Crystal  Space group  System  Theory  Remark  Calculated band gap [eV]  experiment
BaClSbSr  P4/mmm  on the lattice of BaSrAsCl  HSE06  -  0.00  -
CdO2Sr  R-3m  -  PBE  -  1.53  -
LaYO3  P3m1  +2.4% uniaxial strain along [1-100]  HSE06@PBE  -  5.85  -
AuCoMn2  P4/mmm  +1.8% shear strain between [110] and [001]  PBEsol  not the ground state  0.00  -
Ba2TiSnO6  Fm-3m  -  GW (G₀W₀@PBE)  -  4.67  -
GeO6Si2  C222  +2% uniaxial strain along [100]  HSE06+D3(BJ)  -  6.16  -
AgBiBr4  P2/m  at 1 GPa  PBEsol+D3(BJ)  -  1.29  -
CsF4Y  R-3m  -  HSE06@PBE  -  9.05  -
delafossite AgN2Ta  -  -  HSE06@PBE  -  1.88  -
CoFe2Ni  P2/m  +2% uniaxial strain along [010], other dimensions held  LDA  -  0.00  -
Cl5O4Re2  P1  -0.75% biaxial strain in the (001) plane  HSE06@PBE  -  2.05  -
Cl6SbTl3  Fm-3m  at 6 GPa  HSEsol  -  0.31  -
In2Na2S3  C2/m  +1.6% biaxial strain in the (010) plane  PBE0@PBE  -  2.76  -
SnGe2Si3N8  Pm  +1% uniaxial strain along [001]  HSE06@PBE  -  3.70  -
rubidium tin tribromide (RbSnBr3)  Pm-3m  -0.5% biaxial strain in the (111) plane  GW (G₀W₀@PBE)  -  1.22  -
K2TaNbO6  P4/mmm  -  PBEsol  -  1.56  KTa0.5Nb0.5O3 (alloy): band gap 3.6 eV